Crystal; Symmetry; Case; Theory; Remark; Work function [eV]
ScP; P63/mmc; (11-20) surface, 7.4 Å film; DFT (PBEsol); -; 4.23
Pb; -; (0001) film, about 15 Å thick, with Cd for the outermost Pb; DFT (PBE); -; 4.10
monoclinic TiGeSi; C2/c; (001) face, 6.5-Å-thick slab; r2SCAN meta-GGA; -; 3.97
silver subfluoride (Ag2F); P-3m1; (10-10) surface, 10.2 Å film; DFT (PBE); -; 5.01
rhombohedral RuRh; R3̄m; (112̄0) face, 5.3-Å-thick slab; DFT (PBEsol); -; 4.78
tetragonal WAl₄; I4/m; (110) face, 13.9-Å-thick slab; DFT (PBE); -; 4.00
TaWSe₄; -; antimony incorporated on the tungsten sublattice (SbW) in a sheet, 25% Sb substitution; DFT (PBE); -; 5.29
CaMg; -; (11-20) film, about 7 Å thick ({110} on the underlying cubic axes), with Sr for the outermost Ca; DFT-LDA; -; 2.54
γ-TiCu; P4/nmm; (001) surface, 5.9 Å film; DFT (PBE); -; 4.12
monoclinic Ge₂Sb₄SeTe₇; Cm; freestanding sheet, 2-layer; optB88-vdW; doubtful; 4.42
cubic WMn₂Sn; Fm3̄m; (110) face, 8.6-Å-thick slab; DFT (PBE); doubtful; 4.46
L12 Ni3Fe; Pm-3m; (111) surface, 8.2 Å film; DFT (PBEsol); -; 5.13
MoP; P-6m2; (11-20) surface, 11.2 Å film; DFT (PBE); -; 4.54
monoclinic Hf₄ZnSn; C2/m; (010) face, 3.6-Å-thick slab; DFT-LDA; -; 3.39
orthorhombic RhCo₂; Immm; (010) face, 9.0-Å-thick slab; DFT-LDA; -; 5.08
VSnS3Se; P21/m; sheet, 2 layers; DFT-LDA; -; 5.80